Calculated properties

According to r2SCAN+rVV10, orthorhombic KNi2P2 (space group Cmcm) has a formation energy with respect to competing phases of -39 meV atom⁻¹ and a Fermi-level density of states of 0.27 per eV per atom.

According to r2SCAN+D3, orthorhombic MgF2·5H2O (space group Pbcn) has a formation energy with respect to competing phases of 28 meV atom⁻¹.

According to r2SCAN, hexagonal LaPtCu (space group P63/mmc) has a formation energy with respect to competing phases of 36 meV atom⁻¹ and a Fermi-level density of states of 0.59 per eV per atom.

According to r2SCAN+rVV10, Li3BO3 (space group P21/c) has a formation energy with respect to competing phases of -74 meV atom⁻¹.

According to optB86b-vdW, triclinic (PHI3)(PO2I2) (space group P1) has a formation energy with respect to competing phases of 173 meV atom⁻¹.

At the r2SCAN+U level, rhombohedral Ba2NiRhO6 (space group R-3m) shows a formation energy with respect to competing phases of 3 meV atom⁻¹ and a Fermi-level density of states of 0.45 per eV per atom.

According to r2SCAN, tetragonal Ti2VRh3As3 (space group I-4m2) has a formation energy with respect to competing phases of 46 meV atom⁻¹ and a Fermi-level density of states of 0.21 per eV per atom.

According to r2SCAN, cubic LuOs2 (space group Fd-3m) has a formation energy with respect to competing phases of 60 meV atom⁻¹.